First-principles data

With PBEsol on HSE06 geometries, we obtain for a Zr dopant on a Mg site in MgO (Q = 0, spin-1 state, approximately tetragonal D4h symmetry) (remark: a mean over unlike nuclei or directions) a net spin magnetization summed over all Mg sites of 0.30 electrons, a net spin magnetization summed over all O sites of 0.57 electrons and a net spin magnetization summed over all Zr sites of 1.12 electrons.